(201)-oriented orthorhombic LaNi4Rh surface [Cmmm]; r²SCAN; work function Φ: 3.88 eV
orthorhombic Mg14SnTe16 [Imm2]; r2SCAN+rVV10; formation enthalpy: -0.92 eV/atom
monoclinic Pd11Ag24As [Cm], single arsenic impurity atom; r²SCAN (remark: with the As on Ag); dopant solution energy: -0.05 eV; dopant ΔH_sol at saturation: 1.21 eV; solute misfit volume ΔV: 1.6 Å³; binding energy of the impurity-vacancy pair: 0.68 eV
tetragonal BaPt50 [I4/m]; r²SCAN (remark: the magnetic order is undecided); magnetization M: 0.24 μB/atom